{"formula": "hexagonal Hf3SrN4", "sg": "P6_3/mmc, #194", "xc": "r2SCAN", "magnetic moment [μ_B/atom]": 0.00}
{"formula": "hexagonal MoW7Se16", "sg": "P-6m2, #187", "xc": "r2SCAN+rVV10", "magnetic moment [μ_B/atom]": 0.00}
{"formula": "ZrPd6Au", "sg": "P4/mmm", "xc": "PBEsol", "magnetic moment [μ_B/atom]": 0.00}
{"formula": "ScTi2Pb", "sg": "Cmcm", "xc": "r2SCAN", "magnetic moment [μ_B/atom]": 0.00}